DFT results

PBEsol run on orthorhombic Sr3PbSe4 (Pmmm) finished: calculated E_g = 1.88 eV
LDA+SOC run on tetragonal NaFeSe2 (I-4m2) (remark: not the ground state) finished: net magnetization = 0.11 μB per atom
HSE06 run on monoclinic Zn3Cd2S2Te3 (Cm) finished: mean nearest-neighbour (NN) distance of cadmium for a coordination number of 4 = 2.694 Å, mean nearest-neighbour (NN) distance of zinc for a coordination number of 4 = 2.565 Å
HSE06 run on tetragonal PdPt3 (I4/mmm), fixed PdCu3 cell finished: minimum optical phonon frequency ω_min at the Γ point (imaginary modes negative) = 140.1 cm⁻¹
HSEsol+SOC run on Cu3Te2 (P4mm), on the lattice of Ag3Te2 finished: calculated E_g = 0.00 eV
HSEsol run on Sn2Cd2SSe3 (R3m) finished: calculated smallest direct gap = 0.513 eV
HSE06+D3 run on orthorhombic HOF (P2_12_12_1), pressurized to 2 GPa finished: calculated smallest direct gap = 6.439 eV
PET-OMAD-S (machine-learned potential) run on tetragonal TaWGeSi3 (P4mm) finished: volume per atom = 14.3 Å3/atom